Calculated properties

oxygen vacancy close to the interface between SiO2 and the polar faces of 4H-SiC (model 3), amorphous SiO2 on 4H-SiC(000-1) (C face), interface no. 2, 5.2 Å from the interface into the SiO2, site with 2 Si nearest neighbours by HISS (remark: one site in one model; not converged with the cell's size; the same calculation in HSE06 missed its lab check) -> ε(+2/0) − E_VBM, 4H-SiC 1.02 eV